Simulation summary

According to r2SCAN+SOC, the (101) surface of PdAgSn4 (P4/mmm) (7.6 Å film) (remark: doubtful: it includes the strain energy of another functional's geometry) has a surface formation energy of 0.5 J/m^2. According to DFT-PBEsol, V substituting for Cr in PdCrO4 (I41md) (1 in 4) has a substitution energy E_sub of -1.6 eV. At the TM level, orthorhombic lanthanum copper oxide (remark: doubtful: it includes the strain energy of another functional's geometry) shows an E_form of -2.7 eV atom⁻¹. At the HISS level, LaCo3CuC (P6/mmm, no. 191) shows a DOS within ~0.4 eV of EF of 0.312 states/eV per atom. According to DFT-HSE06, a substitutional Mg impurity at the Ag site (Mg_Ag) in CsAgTeS3 (P21/c, no. 14) (1 in 4) (remark: doubtful) has a calculated largest Eg near the Fermi energy of 1.768 eV and a M_tot per cell of 1 μ_B. Experimentally, undoped CsAgTeS3 (β-KAgTeS3 type) has a band gap of 2.4 eV. According to DFT-r2SCAN, HfPd2In (P4/mmm) (under +1.6% of biaxial strain in the (001) plane (on the ordered crystal's own axes)) has a DOS within ~0.4 eV of EF of 0.491 states/eV per atom. According to DFT-r2SCAN, Ca4Ag2BiSbS8 (C2/m, no. 12) has an E_form of -1.3 eV atom⁻¹. At the DFT (LDA) level, the (010) surface of Li2TaO3 (C2/m, no. 12) (13.2 Å film) shows a surface formation energy of 2.2 J/m^2. At the r2SCAN+rVV10 level, a two-dimensional crystal of LaHBr2 (P63/mmc, no. 194) (1 layer) shows a calculated energy band gap of 4.4 eV. At the PET-OMAD-S (machine-learned potential) level, a substitutional In impurity at the Mg site (In_Mg) in MgAg4Al2 (R-3m, no. 166) (1 in 4) shows a substitution energy E_sub of 0.9 eV. According to DFT (LDA), a neutral Te-on-Ti antisite defect (Te_Ti) in ordered Zr0.5Ti0.5AsTe (Imm2, no. 44) (30-atom cell) has a DOS within ~0.4 eV of EF of 0.325 states/eV per atom. At the TM level, the (11-20) surface of Al2BP2As (P3m1, no. 156) (9.2 Å film) shows a calculated energy band gap of 0.6 eV. At the DFT-PBEsol level, the (001) surface of CrAl12 (Im-3, no. 204) (3.7 Å film) (remark: doubtful) shows a net magnetization of 0.2 μ_B/atom. According to DFT (LDA), a substitutional Rb impurity at the Ba site (Rb_Ba) in BaAuGe (P63/mmc, no. 194) (25% Rb) has a DOS within ~0.4 eV of EF of 0.722 states/eV per atom. At the DFT-r2SCAN level, a substitutional As impurity at the C site (As_C) in LaCO (C2/m, no. 12) (1 in 8) (remark: doubtful: it includes the strain energy of another functional's geometry) shows a substitution energy E_sub of 2.1 eV. According to DFT-PBEsol, Au2AsPO8 (C2, no. 5) has a static k value of 6.